Simulation summary

1. In3N2As (I-4m2): r2SCAN-L near-Fermi-level density of states (DOS, window half-width ≈ 0.2 eV) 0.163 states/eV per atom